DFT results

compound; case; theory; result
the first transition state in the aqueous oxidation of the Si-Si bond of SiHF2-SiH3 (a cluster model of silicon) by H2O2 with NH3; "3 further explicit waters, etchant at 1 mol/L, its parts already together, multistep oxidation; at this point: Si-O forms and H transfer"; B3LYP-D4/C-PCM; "r(Si–Si_leaving) 2.330 Å; abs(ν_imag) 730 cm⁻¹; length of the forming Si–O bond 2.648 Å; angle θ between the incipient bond and the bond to the leaving group (LG) 73 °"
second TS for breaking the Si-Si bond of Si(SiH3)(OH)2-SiH3 (model cluster for silicon) by OH⁻ in water; "1 further explicit water, etchant at 1 mol/L, associative path; at this point: Si-Si breaks"; B3LYP-D4/C-PCM; "r(Si–Si_leaving) 2.955 Å; abs(ν_imag) 110 cm⁻¹"
the first intermediate in the aqueous oxidation of the Si-Si bond of SiH2(OH)-SiH3 (a cluster model of silicon) by H2O2 with HCl; "3 further explicit waters, etchant at 1 mol/L, its parts already together, multistep oxidation; at this point: adduct"; B3LYP-D4/C-PCM; r(Si–Si_leaving) 2.353 Å
second transition state in the aqueous cleavage of the Si-Si bond of SiH(OSiH3)(SiH3)-SiH3 (a cluster model of silicon's native oxide) by water (helped by NH3); "3 further explicit waters, etchant at 1 mol/L, associative path; at this point: Si-Si breaks"; B3LYP-D4/C-PCM; "r(Si–Si_leaving) 2.963 Å; abs(ν_imag) 81 cm⁻¹"